formula, space group, case, method, quadrupole coupling eQVzz/h of ¹¹⁵In [MHz], field-gradient asymmetry η, net spin on the atom (in its Voronoi cell) [electrons], net s spin on the atom (in its PAW sphere) [electrons], net p spin on the atom (in its PAW sphere) [electrons], net d spin on the atom (in its PAW sphere) [electrons]
bixbyite diindium trioxide, Ia-3, "Mg_{In}-F_{O}, charge +1, spin 1/2, on the In site with 6 O at a mean 2.18 Å, about C1 symmetry, nucleus: In with 5 O at 2.08 to 2.19 Å, 2.57 Å from the atom with the most spin", hybrid DFT (HSE06), 136, 0.60, -0.005, -0.009, -0.008, 0.008